Computed values

B2 LuRh by r2SCAN meta-GGA -> transport spin polarization (negative if minority spins dominate) 0.00 %, lowest intraband plasma frequency over all polarization directions 4.98 eV, ħω_p (largest principal component) 4.98 eV, ρ_0λ 15.0 10⁻¹⁶ Ω m², product of bulk resistivity and mean free path along the most favourable axis 15.0 10⁻¹⁶ Ω m², ρλ figure of merit along the least favorable axis 15.0 10⁻¹⁶ Ω m²
Cd3BeS8 [R3] by r2SCAN meta-GGA -> donor level depth E_C − E_D (hydrogenic model) 78.7 meV, effective donor Bohr radius a_D 8.0 Å, static dielectric constant for point-charge screening 11.7
Sr2P7Br [P2_13], (111) facet by r2SCAN meta-GGA -> surface energy 0.38 J/m2
RbCuS2 [Cmcm] by r2SCAN meta-GGA -> incompressibility 19 GPa
HgVO2(PO4) [P2_1/c] by HSE06 hybrid DFT -> net magnetization 0.00 Bohr magnetons per atom
Cs4Rb2C32Te9 [Pmm2] by r²SCAN+rVV10 -> decomposition energy (negative if stable) 40 meV atom⁻¹, total density of states (TDOS) at E_F 0.11 per eV per atom
TiTaW3Cd [P4/nmm] by r2SCAN meta-GGA -> weighted surface energy of the Wulff shape 1.50 J/m2, Wulff area ratio A_{hkl}/A_total for the dominant form 62 %, flatness of the crystal's equilibrium form 3.25, crystal elongation from the Wulff construction 1, sphericity of the Wulff shape 0.73, formation energy of a 5 nm nanoparticle 0.201 eV/atom
Cr4ZrN5 [I4/m] by r2SCAN meta-GGA -> net magnetization 0.00 Bohr magnetons per atom
BaPd [Cmcm] by DFT (PBEsol) -> E_f -0.51 eV/atom
BaPbSe2 [C2/c] by r2SCAN meta-GGA -> density ρ 6.11 g/cm^3, E_coh 4.00 eV/atom
Ac2GaAlO6 [P2_1/m] by HSE06 hybrid DFT -> calculated band gap E_g 5.11 eV
Re2N [P63/mmc], no spin by r2SCAN meta-GGA -> E_f -0.05 eV/atom; vs observed: Re2N (phase not stated): formation enthalpy 1 kcal/mol (298 K)
silicon ditelluride [I-42d], without spin polarization by r²SCAN+rVV10 -> volume per atom 33.2 A^3/atom
Lu16Ti15SbO56 [R-3m] by r2SCAN meta-GGA -> E_f -3.52 eV/atom
Ba4Ti2O7(O2) [P4/mmm] by r²SCAN+U+rVV10 -> net magnetization 0.00 Bohr magnetons per atom
Cu3Au-type Pt3Sn by DFT-LDA -> net magnetization 0.00 Bohr magnetons per atom